DFT results

## (V_O + Cl) complex near the SiO2/Si0.75Ge0.25(001) interface with Si0.75Ge0.25 coherently strained to Si, 0.3 Å deep in Si0.75Ge0.25, measured from interface 1
HISS results
remark: one site in one model; shallow levels aren't counted
equilibrium charge state with E_F = E_VBM of Si0.75Ge0.25: 1 e
favored charge state under n-type-limit conditions, E_F = E_C of Si0.75Ge0.25: -1 e